DFT results

trigonal ZnCuMgO<sub>3</sub>(11-20) surface in P3m1, 9.6-Å-thick slab; DFT-r2SCAN; magnetic moment 0.17 μ_B/atom
trigonal GaIn<sub>3</sub>Se<sub>2</sub>S<sub>2</sub> in P3m1, Sn<sub>In</sub> center (next to 1 In and 3 S), 1 out of 12; PBEsol+D3 (remark: doubtful: the moment doesn't fit the electron count, so bands are partly filled on this k-mesh); cell spin magnetic moment 0.627 μB; maximum atom-resolved spin moment 0.111 μB
hexagonal MoNb<sub>2</sub>TiN<sub>4</sub> in P-6m2, Bi<sub>Mo</sub> center, 1 out of 4; DFT-r2SCAN; electronic density of states near the Fermi level (within about 0.4 eV) 0.509 states/eV per atom
alpha-MgH2 in P42/mnm, (001) surface, 13.5 Å film; r2SCAN+D4; calculated band gap 3.95 eV
HfZrSe2Te2 in P3m1, As substituting for Se (next to 3 Hf), 1 in 8; DFT-r2SCAN; electronic density of states near the Fermi level (within about 0.4 eV) 0.187 states/eV per atom
orthorhombic ordered W<sub>0.75</sub>Mo<sub>0.25</sub>S<sub>2</sub> in Pmm2, V<sub>W</sub> (q = 0) center (site 2 of 3), 24 atoms per supercell, pure elements as reference; MACE-MPA-0+D3(BJ) (machine-learned potential); E<sub>form</sub> 4.78 eV
orthorhombic thallium(I) iodide, 2D sheet, 3L; DFT (LDA); calculated band gap 2.02 eV; vs experiment: bulk TlI (Cmcm): band gap 2.8 eV
trigonal WZrC in P3m1, Mn<sub>Zr</sub> center, 1 out of 9; DFT-PBE; electronic density of states near the Fermi level (within about 0.4 eV) 0.509 states/eV per atom; spin polarization P close to the Fermi level 1.14 %; cell spin magnetic moment 2.15 μB; maximum atom-resolved spin moment 2.458 μB
La3Al2GaO9 in P-3m1, neutral Al vacancy, 45-atom cell; WC; calculated maximum gap around the Fermi energy 3.031 eV; calculated energy gap between occupied and unoccupied states 0.000 eV
rhombohedral ordered HgS<sub>0.5</sub>Te<sub>0.5</sub> in R3m; Stillinger-Weber (force field); volume 29.0 Å3/atom
orthorhombic PtPdSTe in Pmm2; revTPSS (remark: doubtful: it includes the strain energy of another functional's geometry); formation energy from the elements -0.12 eV/atom
rhombohedral ordered Sc<sub>0.5</sub>In<sub>0.5</sub>N(10-10) surface in R-3m, 3.8-Å-thick slab; DFT-PBE; electron affinity 4.04 eV
vacancy-ordered double perovskite cesium hexabromoplatinate(110) surface in Fm-3m, 15.0-Å-thick slab; LAK (remark: doubtful: it includes the strain energy of another functional's geometry); surface energy γ 0.16 J m⁻²
hexagonal Co<sub>6</sub>ZrYB<sub>4</sub> in P6/mmm; MACE-MPA-0 (machine-learned potential); bulk modulus B 223 GPa
TiSb2 in I4/mcm, (101) surface, 6.5 Å film; DFT-r2SCAN; vacuum work function 4.38 eV
trigonal ordered HgS<sub>0.5</sub>Se<sub>0.5</sub>(11-20) surface in P3m1, 8.5-Å-thick slab; DFT-HSE06; calculated direct band gap 1.644 eV
tetragonal ordered Hf<sub>0.5</sub>Ti<sub>0.5</sub>N(110) surface in P4/mmm, 8.8-Å-thick slab; PET-MAD-S 1.6 (machine-learned potential); surface energy γ 1.33 J m⁻²
tetragonal Pb<sub>3</sub>Si<sub>2</sub>C in I-4m2, V<sub>Si</sub> (q = 0) center, 30 atoms per supercell, pure elements as reference; DFT (LDA); E<sub>form</sub> -0.70 eV
trigonal YCe<sub>2</sub>O<sub>3</sub> in P-3m1, Gd<sub>Y</sub> center, 1 out of 4; PET-OMat-S (machine-learned potential); substitutional energy 0.14 eV
orthorhombic PdPtSi<sub>2</sub>(100) surface in Pmn2<sub>1</sub>, 3.5-Å-thick slab; DFT-PBE (remark: doubtful); electronic density of states near the Fermi level (within about 0.4 eV) 0.552 states/eV per atom
trigonal AlSb (aluminum antimonide) in P3m1, H<sub>i</sub> (q = 0) center, biaxially strained by +0.8% in the (0001) plane, supercell of 36 atoms, aluminum-rich; DFT (LDA) (remark: doubtful: it includes the strain energy of another functional's geometry); E<sub>form</sub> 1.15 eV
trigonal MoSeS (molybdenum sulfide selenide) in P-3m1, 2D sheet, 1-layer slab; rSCAN (remark: doubtful); E<sub>vac</sub> − E<sub>VBM</sub> 5.51 eV
AgCu2AuSn2 in I4mm, (100) surface, 6.3 Å film; DFT-PBE; vacuum work function 4.35 eV
orthorhombic Ti<sub>2</sub>CSi(010) surface in Pmc2<sub>1</sub>, 4.7-Å-thick slab; DFT-r2SCAN; vacuum work function 4.45 eV